Computed values

SiGe (P3m1)
functional: DFT-PBEsol
G<sub>VRH</sub>: 57.16 GPa
polycrystalline Young's modulus (Hill): 138.9 GPa
elastic stiffness coefficient c<sub>11</sub>: 166.0 GPa
elastic stiffness coefficient c<sub>12</sub>: 44.28 GPa
elastic stiffness coefficient c<sub>13</sub>: 34.19 GPa

B<sub>2</sub>NP (P-4m2)
functional: PET-MAD-S 1.6+D3(BJ) (machine-learned potential)
bulk modulus K: 239 GPa